TaNbS8 in P422; AM05; DOS within ~0.2 eV of EF 0.219 states/eV per atom
Cu2IrAl3 in P4/mmm; v2-sregTM; DOS within ~0.2 eV of EF 0.321 states/eV per atom
WC-type niobium nitride, under +0.75% shear between [1-100] and [0001]; DFT-r2SCAN; DOS within ~0.2 eV of EF 0.090 states/eV per atom; strain energy per atom 0.447 meV atom⁻¹; shearing stress (τ) 1.701 GPa
SnGeCSi5 in P222, +3% strain applied along the [001] axis; SCAN; DOS within ~0.2 eV of EF 0.135 states/eV per atom